DFT results

Formula, System, Theory, Remark, Result
a-Ga2O3, "O vacancy (charge +1; the missing O was bonded to 3 Ga; nearest metals Ga at 1.9 Å, Ga at 2.2 Å, Ga at 3.1 Å, Ga at 3.1 Å and Ga at 3.2 Å)", r2SCAN, not checked against measurements; a learned potential made the glass; this form is never the stable one in HSE06, "root-mean-square width of the entire electron spin resonance spectrum arising from indium, gallium and hydrogen hyperfine interactions 51.0 mT; standard deviation of the full EPR spectrum due to In, Ga and H hyperfine splittings excluding the largest-contributing nucleus 32.3 mT; spin participation ratio (as a fraction of a cell of about 180 atoms) 0.054"
amorphous phase of In-Ga-Zn-O with 1:4:1 cation stoichiometry, O vacancy (charge +1), r2SCAN, not checked against measurements; a learned potential made the glass; such forms are almost never the stable ones; some sites may ionize in a larger cell, "total In, Ga and H hyperfine broadening of the ESR signal (1σ), average of 32 sites 159.9 mT; standard deviation σ of the entire electron paramagnetic resonance spectrum due to indium, gallium and hydrogen hyperfine splittings, smallest of 32 sites 34.6 mT; largest overall EPR linewidth (standard deviation) from In, Ga and H hyperfine interactions across 32 sites 851.9 mT; 1σ spread of ΔB_rms for the full ESR pattern from In, Ga and H hyperfine splittings (32 sites) 183.4 mT"